Calculated properties

According to PBEsol, Au<sub>In</sub><sup>0</sup> in tetragonal PdAuAgIn [P4<sub>2</sub>/mmc, no. 131] (supercell of 32 atoms) has a density of electronic states g(E) within roughly 0.4 eV on either side of the Fermi level of 0.346 states/eV per atom.
At the optB88-vdW level, 4H-NbSe2 [P-6m2] shows a density of electronic states g(E) within roughly 0.4 eV on either side of the Fermi level of 0.751 states/eV per atom.
According to r2SCAN, Mo<sub>V</sub> in trigonal Hf<sub>3</sub>Ti<sub>2</sub>VN<sub>6</sub> [P3m1, no. 156] (site fraction 1/4) has a density of electronic states g(E) within roughly 0.4 eV on either side of the Fermi level of 0.382 states/eV per atom.
According to r2SCAN+SOC, V3W5 [Im-3m] has a density of electronic states g(E) within roughly 0.4 eV on either side of the Fermi level of 0.610 states/eV per atom.